With r2SCAN, we obtain for the hafnium titanium copper silicide HfTiCu$_2$Si$_4$ in P4mm a mean interband ε″ (800–2500 nm) of 27. Calculations on TiTa2Ir9 in P4/mmm with r2SCAN yield a mean interband ε″ (800–2500 nm) of 27. With r2SCAN, we obtain for the scandium hafnium nickel silicide ScHfNiSi$_2$ in C2/m a mean interband ε″ (800–2500 nm) of 29. With r2SCAN+rVV10, we obtain for Ta$_3$WTe$_2$S$_6$ in Imm2 a mean interband ε″ (800–2500 nm) of 7.8. With r2SCAN, we obtain for HfCoAl intermetallic in P$\bar{6}$2m a mean interband ε″ (800–2500 nm) of 23. With r2SCAN, we obtain for the yttrium palladium aluminum silicide Y$_2$Pd$_3$AlSi$_4$ in P$\bar{4}$m2 a mean interband ε″ (800–2500 nm) of 26. With r2SCAN, we obtain for Sc$_3$Pt$_4$ intermetallic in R$\bar{3}$ a mean interband ε″ (800–2500 nm) of 52. With r2SCAN+rVV10, we obtain for Ba$_2$Sb$_2$As in Immm a mean interband ε″ (800–2500 nm) of 12. Calculations on TaGeSi in P4/nmm with r2SCAN yield a mean interband ε″ (800–2500 nm) of 19. With r2SCAN, we obtain for LaNiAuAl5 in Imm2 a mean interband ε″ (800–2500 nm) of 23. With r2SCAN, we obtain for the titanium niobium carbide TiNb$_5$C$_4$ in C2/m a mean interband ε″ (800–2500 nm) of 32. Calculations on PtIrTe4 in P2/m with r2SCAN+rVV10 yield a mean interband ε″ (800–2500 nm) of 24.